compound & system & theory & remark & result \\
\hline
AlH(CH$_3$) on the Al/Rh-terminated RhAl(110) surface at an initial Rh adatom coverage of 15.8 nm⁻² & 1.01 nm² surface supercell & rev-vdW-DF2 & a bond is so stretched that an adsorbate may be little more than its pieces; a pose with a barely broken bond is lower; an adsorbed state may be short-lived & minimum adsorbate–surface Al–Rh distance 2.42 angstrom; minimum adsorbate–surface H–Rh distance 1.60 angstrom; adsorbate Al–C bond length 1.95 angstrom; adsorbate C–H bond length 1.10 angstrom \\
Al(CH$_3$)$_3$ on Rh(211) precovered with C5HF6O2 (hfac) at 1.7 per nm² & 1.78 nm² cell, hfac: hexafluoroacetylacetonate & rev-vdW-DF2 & the layer rearranges into a higher form than its reference, and a lower one may exist; an adsorbed state may be short-lived; it may split as it lands; the layer has a lower arrangement that the search missed; the search may have missed a lower arrangement of the layer & minimum adsorbate–surface Al–Rh distance 2.51 angstrom; minimum adsorbate–surface C–Rh distance 2.16 angstrom; longest Al–C bond in the adsorbed species 2.30 angstrom \\